Within r²SCAN+rVV10, the AbA-CaC-AbA polytype of 3-layer WS2 (site letters run upward, cations lowercase and anions uppercase, doped between two symmetric gate electrodes, Fermi statistics at 300 K, nuclei fixed) (remark: not checked against measurements; rough if the carriers fill a light pocket) is found to have a Fermi level minus the valence band maximum with 3×10¹³ holes per cm² of -94 meV, a Fermi level minus the valence band maximum with 1×10¹³ holes per cm² of -21 meV, a Fermi level minus the valence band maximum with 0.3×10¹³ holes per cm² of 22 meV, a Fermi level minus the conduction band minimum with 0.3×10¹³ electrons per cm² of -68 meV, a Fermi level minus the conduction band minimum with 1×10¹³ electrons per cm² of -52 meV and a Fermi level minus the conduction band minimum with 3×10¹³ electrons per cm² of -3 meV.

a bilayer of MoSSe (Se-Mo-S from the bottom) on MoSSe (S-Mo-Se from the bottom) in AbA BcB stacking (sites lettered from the bottom, anions in capitals, doped by two symmetric gates, carriers at 300 K, atoms held fixed) was studied in rev-vdW-DF2 with spin-orbit coupling (remark: not checked against measurements; rough if the carriers fill a light pocket), where its Fermi level minus the valence band maximum with 3×10¹³ holes per cm² equals -40 meV, its Fermi level minus the valence band maximum with 1×10¹³ holes per cm² equals 7 meV, its Fermi level minus the valence band maximum with 0.3×10¹³ holes per cm² equals 44 meV, its Fermi level minus the conduction band minimum with 0.3×10¹³ electrons per cm² equals -65 meV, its Fermi level minus the conduction band minimum with 1×10¹³ electrons per cm² equals -31 meV and its Fermi level minus the conduction band minimum with 3×10¹³ electrons per cm² equals 3 meV.